First-principles data

We ran PBEsol on TiMn2S4 in C2/m and found that its frequency of the lowest Γ-point optical mode (negative values denote imaginary frequencies) is 141.2 cm^-1.
When Mg6Pt5Ag in P2/m is calculated with PBEsol, the frequency of the lowest Γ-point optical mode (negative values denote imaginary frequencies) is 56.60 cm^-1.
When TaZr2S6 in C2/m is calculated with rVV10, the frequency of the lowest Γ-point optical mode (negative values denote imaginary frequencies) is 66.57 cm^-1.
We ran r²SCAN on Ni3Pt5Co2 in C2/m and found that its frequency of the lowest Γ-point optical mode (negative values denote imaginary frequencies) is 79.26 cm^-1.